With r2SCAN + SOC, we obtain for holes in Ba2PdHfO6 (Fm-3m) (remark: The undoped crystal's own electrons and holes change the coefficient by 10 μV/K or more up to 10¹⁸ per cm³ at 900 K, and the second set's often at heavier doping and lower temperature too. Those values hang on the gap, and on giving electrons and holes the same relaxation time. r2SCAN usually makes a gap too narrow. HSE06 gives these bands a gap of 2.85 eV) a thermopower S with 1e+18 carriers/cm³ at 300 K of 738 μV K⁻¹, a thermopower S with 1e+19 carriers/cm³ at 300 K of 540 μV K⁻¹, a thermopower S with 1e+20 carriers/cm³ at 300 K of 344 μV K⁻¹ and a thermopower S with 1e+21 carriers/cm³ at 300 K of 168 μV K⁻¹.
Calculations on DyGa (Cmcm) with r²SCAN yield a root mean square displacement (RMSD) of Dy along the crystallographic a axis at 298 K of 0.086 Å, a square root of the b-axis mean-square displacement of Dy at 298 K of 0.082 Å, a u_rms of Dy along c at 298 K of 0.089 Å, a root mean square displacement (RMSD) of Ga along the crystallographic a axis at 298 K of 0.092 Å, a square root of the b-axis mean-square displacement of Ga at 298 K of 0.090 Å and a u_rms of Ga along c at 298 K of 0.083 Å.
With r²SCAN, we obtain for Cu₂CdSiSeS₃ (Cm) a Raman shift of the strongest line of 338 cm-1, a percent area of the most intense Raman band of 27, a Raman efficiency of the strongest peak of 2000 ×10⁻⁹ per cm per sr, a total Raman scattering efficiency S of 7200 ×10⁻⁹ per cm per sr and an average electronic contribution to the dielectric constant of 7.16.
With r²SCAN, we obtain for niobium gallium carbide MAX phase (P6₃/mmc) a (1/ρ)(dρ/dT) at 300 K of 0.40 % per K, an electrical resistivity at 77 K of 2.9 μΩ cm, a ρ_wire (8 nm, 300 K, best of three axes) of 29 μΩ cm, an electronic mean free path λ at T = 300 K weighted by contribution to the current of 6.0 nm, a Drude relaxation time at 300 K of 9.8 fs and a κ_e (Wiedemann–Franz, 300 K) of 31 W/m·K.